First-principles data

WMo3Se2Te6 (P3m1, no. 156), substitutional Sb on the Te site (site 4 of 6), sublattice concentration 1/18; rev-vdW-DF2 (remark: doubtful); calculated max. energy gap near EF 0.415 eV
tetragonal WO3 (P4/ncc), (100) surface, 7.9 Å film; PET-OMat-S (machine-learned potential); surface energy γ 0.92 J m-2
SnGe (tin germanide) (Imm2, no. 44), (010) surface, 6.6 Å layer with hydrogen surface passivation; PBE; film thickness t between the outermost non-hydrogen atom centers 4.399 angstrom; smallest separation between two non-hydrogen atoms 2.471 angstrom
Mo2CSi (100) surface (Pmn2_1, no. 31), 6.0 Å thick layer; LDA; density of states N(E) averaged over approximately EF ± 0.2 eV 0.507 states/eV per atom